{"formula": "GaSb", "sg": "F-43m, no. 216", "case": "Ga-site Fe in the core of the 30° Ga-core Shockley partial, Burgers vector 1/6⟨112⟩, line along ⟨110⟩, glide plane (111), core structure: glide set, with its core atoms paired along the line, one defect per 17.3 Å of line", "xc": "DFT-r2SCAN", "Fe nearest-neighbour distance at the dislocation core (q = -1) [angstrom]": 2.64, "Löwdin charge on Fe at the dislocation core in charge state -1 [e]": 0.85, "Hirshfeld magnetic moment of Fe at the dislocation core in charge state -1 [Bohr magnetons]": 3.34, "lowest-energy site to core center distance (q = -1) [angstrom]": 3.7, "excess Voronoi volume, in the undecorated dislocation core, of the lowest-energy site for defect charge -1 [%]": 5.0}
{"formula": "GaN", "sg": "P63mc, no. 186", "case": "iron on the gallium site at the undissociated basal-plane screw dislocation, Burgers vector 1/3⟨11-20⟩, line along ⟨11-20⟩, core structure: shuffle set, in the middle of a six-membered ring, one defect per 12.7 Å of line", "xc": "DFT-r2SCAN", "shortest interatomic distance from Fe in the bulk crystal (charge state 0) [angstrom]": 1.97, "Löwdin charge of Fe in the bulk, charge state 0 [e]": 1.57, "m_Hirshfeld(Fe) in the bulk, q = 0 [Bohr magnetons]": 3.91, "bulk defect relaxation volume (q = 0) [Å^3]": 0.9}
{"formula": "GaAs", "sg": "F-43m", "case": "Fe on Ga's site at the Ga core of the Lomer edge dislocation, Burgers vector 1/2⟨110⟩, line along ⟨110⟩, glide plane (001), core structure: 5/7 ring, one defect per 16.0 Å of line", "xc": "DFT-r2SCAN", "remark": "the crystal between the cell's cores is strongly sheared", "shortest interatomic distance from Fe in the bulk crystal (charge state -1) [angstrom]": 2.42, "Löwdin charge of Fe in the bulk, charge state -1 [e]": 0.96, "m_Hirshfeld(Fe) in the bulk, q = -1 [Bohr magnetons]": 3.33}